DFT results

When Co$_3$Pd$_2$Si$_5$ (P4/mmm) is calculated with PET-OMat-S (machine-learned potential), the shear modulus (Hill average) is 13.77 GPa, the Young's modulus (Hill average) is 40.18 GPa, the elastic constant C11 is 189.1 GPa, the elastic constant C12 is 160.6 GPa, the elastic constant C13 is 143.4 GPa and the elastic constant C33 is 185.2 GPa.